First-principles data

1. InP [F-43m], ordered alloy formed by replacing 1 out of every 8 P atoms with Bi, neutral In8P7Bi cell of symmetry F-43m, in shear on (111) along [11-2], other stresses relaxed: r²SCAN (remark: not checked against measurements; earlier instabilities weren't tested) theoretical shear strength at the first true-stress peak 3.47 GPa, engineering shear strain at peak shear stress 26.2 %, ideal shear strength change (τ_alloy − τ_host)/τ_host -27.1 %
2. TiO2 [I41/amd], anatase structure, in shear on (001) along [010], other stresses relaxed: HSE06 on r2SCAN geometries (remark: the same calculation in r2SCAN missed its lab check; in r2SCAN an instability sets in before the peak) estimated ideal shear strength (ISS) at the peak strain from r2SCAN 7.53 GPa
3. WC [P-6m2], WC-type structure, in shear on (10-11) along [-12-10], other stresses relaxed: PBEsol (remark: the same calculation in r2SCAN missed its lab check) theoretical shear strength at the first true-stress peak 38.7 GPa
4. InAs [F-43m], in shear on (110) along [001], other stresses relaxed: r²SCAN (remark: this method missed its lab check) theoretical shear strength at the first true-stress peak 9.24 GPa, ideal-strength-to-shear-modulus ratio 0.240
5. AlTi₂N [P6₃/mmc], MAX-phase structure, in shear on (0001) along [1-100], other stresses relaxed: RPBE (remark: the same calculation in r2SCAN missed its lab check) theoretical shear strength at the first true-stress peak 11.0 GPa
6. Fe [Im-3m], in shear on (123) along [11-1], other stresses relaxed: PBEsol (remark: this method missed its lab check; functionals differ widely for this metal) theoretical shear strength at the first true-stress peak 11.7 GPa, ideal-strength-to-shear-modulus ratio 0.131
7. Si [Fd-3m], ordered alloy formed by replacing 1 out of every 16 Si atoms with Te, neutral Si15Te cell of symmetry R3m, in shear on (111) along [11-2], other stresses relaxed: RPBE (remark: not checked against measurements; another distortion may set in much earlier; the structure may change to another form before the highest stress; the cell distorts with no load, and only one orientation of that was followed; a metastable form, as the cell has a lower one with no load; earlier instabilities weren't tested; the guest probably rearranges at a first, lower peak) ideal shear strength (a later, higher peak of the true stress) 6.10 GPa
8. PtAl2 [Fm-3m], fluorite-type structure, under a constant hydrostatic pressure of 4 GPa, in shear on (001) along [110], other stresses relaxed, stress and strain counted from the hydrostatic state: RPBE (remark: not checked against measurements; in r2SCAN an instability sets in before the peak; the crystal gives way abruptly) theoretical shear strength at the first true-stress peak 7.40 GPa, engineering shear strain at peak shear stress 31.5 %
9. Al₂Cu [I4/mcm], C16 structure, in shear on (011) along [11-1], other stresses relaxed: PBEsol (remark: the same calculation in r2SCAN missed its lab check) theoretical shear strength at the first true-stress peak 8.47 GPa
10. CdTe [F-43m], in shear on (001) along [110], other stresses relaxed: PBEsol (remark: the same calculation in r2SCAN missed its lab check) theoretical shear strength at the first true-stress peak 4.67 GPa
11. Al₃Ta [I4/mmm], D022 structure, under a constant hydrostatic pressure of 4 GPa, in shear on (001) along [010], other stresses relaxed, stress and strain counted from the hydrostatic state: PBEsol (remark: not checked against measurements; in r2SCAN an instability sets in before the peak) theoretical shear strength at the first true-stress peak 19.8 GPa, engineering shear strain at peak shear stress 28 %
12. Co [P6₃/mmc], in shear on (0001) along [2-1-10], other stresses relaxed: RPBE (remark: the same calculation in PBEsol missed its lab check; in PBEsol an instability sets in before the peak) theoretical shear strength at the first true-stress peak 8.04 GPa
13. Ge₃N₄ [P6₃/m], β-Si3N4-type structure, in shear on (0001) along [-12-10], other stresses relaxed: HSE06 on r2SCAN geometries (remark: the same calculation in r2SCAN missed its lab check) estimated ideal shear strength (ISS) at the peak strain from r2SCAN 17.7 GPa
14. Mo3Si [Pm-3n], Cr3Si-type structure, in shear on (001) along [110], other stresses relaxed: RPBE (remark: the same calculation in r2SCAN missed its lab check) theoretical shear strength at the first true-stress peak 20.2 GPa
15. Ge [Fd-3m], ordered alloy formed by replacing 1 out of every 16 Ge atoms with In, neutral Ge15In cell of symmetry F-43m, in shear on (111) along [11-2], other stresses relaxed: PBEsol (remark: not checked against measurements; earlier instabilities weren't tested) theoretical shear strength at the first true-stress peak 4.13 GPa, engineering shear strain at peak shear stress 24.5 %, ideal shear strength change (τ_alloy − τ_host)/τ_host -12.8 %
16. AlCo [Pm-3m], in shear on (110) along [001], other stresses relaxed: PBEsol (remark: the same calculation in r2SCAN missed its lab check) theoretical shear strength at the first true-stress peak 22.8 GPa
17. TaC [Fm-3m], in shear on (111) along [11-2], other stresses relaxed: r²SCAN (remark: this method missed its lab check; in r2SCAN an instability sets in before the peak) theoretical shear strength at the first true-stress peak 59.3 GPa, ideal-strength-to-shear-modulus ratio 0.221
18. GaP [F-43m], in shear on (111) along [-1-12], other stresses relaxed: HSE06 on r2SCAN geometries (remark: the same calculation in r2SCAN missed its lab check) estimated ideal shear strength (ISS) at the peak strain from r2SCAN 14.2 GPa
19. MgF2 [P42/mnm], rutile-type structure, in shear on (110) along [001], other stresses relaxed: r²SCAN (remark: this method missed its lab check) theoretical shear strength at the first true-stress peak 11.0 GPa, ideal-strength-to-shear-modulus ratio 0.187
20. RuSi [Pm-3m], in shear on (112) along [-1-11], other stresses relaxed: PBEsol (remark: the same calculation in r2SCAN missed its lab check; in r2SCAN an instability sets in before the peak) theoretical shear strength at the first true-stress peak 18.5 GPa
21. TaSi₂ [P6₂22], C40 structure, in shear on (11-20) along [0001], other stresses relaxed: RPBE (remark: the same calculation in r2SCAN missed its lab check) theoretical shear strength at the first true-stress peak 20.0 GPa